Computed values

MACE-MPA-0 (machine-learned potential) gives the chalcopyrite MgSiP2 (110) surface (8.1 Å slab) a specific surface energy of 0.85 J m⁻².

DFT-PBEsol predicts that Ge3SiO8 (Cmmm) has a lattice parameter a of 6.182 Å, a unit-cell edge length b of 6.198 Å and a c of 5.692 Å.

PET-MAD-S 1.6 (machine-learned potential) predicts that SnGeSi6 (Cm) has a volume of 22.0 A^3/atom.

DFT (LDA) gives a neutral H interstitial in Ba2LiOsO6 (Fm-3m) (30-atom cell) (remark: doubtful) a DOS within ~0.4 eV of EF of 0.435 states/eV per atom.

SevenNet-l3i5+D3(BJ) (machine-learned potential) predicts that a sheet of Ga6TeSe5 (Cm) (1 layer) has a ΔEf of -0.46 eV/atom.

DFT-PBEsol gives TaAlLi4O6 (Amm2, no. 38) a bulk modulus B of 87 GPa.

HSE06@PBE predicts that the (11-20) surface of HfSiC2 (R3m) (11.5 Å film) has an ionization energy of 4.00 eV.

MACE-MPA-0 (machine-learned potential) predicts that the wurtzite CdS (10-10) surface (3.6 Å slab) has a specific surface energy of 0.23 J m⁻².

DFT-PBE gives a (100) surface slab of Ga2O3 (approx. thickness 12 Å, In instead of the outermost Ga) an ionization energy of 6.56 eV.

DFT-PBEsol gives Mg2Pt2TiMnO8 (C2/m) a DOS within ~0.4 eV of EF of 0.190 states/eV per atom, a DOS spin polarization near EF of 7.46 % and a maximum site-projected spin moment of 3.455 μ_B.

PBE0@PBE gives a nanosheet of SrFI an ionization energy of 7.78 eV.

DFT (LDA) predicts that neutral As on the P site (As_P) in ordered AlP0.25As0.75 (Pmm2, no. 25) (32 atoms per supercell) has a theoretical largest Eg near the Fermi energy of 1.235 eV and a theoretical energy gap between occupied and unoccupied states of 1.235 eV.